Calculated properties

Crystal; Case; Method; Remark; Result
fluorinated (-111) surface of monoclinic HfO2 with 18.3 F atoms per nm²; "C atom (bonded to 2 H, N and C; C-N 1.46 Å, C-C 1.53 Å; one of 3 alike) of intact adsorbed Hf(NEtMe)4, surface concentration Γ = 0.76 nm⁻²"; PBEsol ΔSCF on r2SCAN+rVV10 geometries; "not checked against measurements; the surface is metastable, as it has a lower form; a bond of the surface opens"; core-level C 1s binding-energy shift (relative to C bonded to 2 H, N and C in gaseous Hf(NEtMe)4) 0.80 eV
OH-terminated α-cristobalite SiO2(101) with 4.9 single Si-OH groups per nm²; "band of the skeletal bend at CH bonded to two C and Hf (the lower in wavenumber of 2 such; 4 modes per cell) at the reacting site after the step O-H* + HfCp2Me2 → O-Hf(C5H5)2Me* + CH4, 1.6 nm² supercell"; r2SCAN+rVV10; "not checked against measurements; the product may have lower forms"; infrared intensity (per cell, field normal to the surface) 0.8 km/mol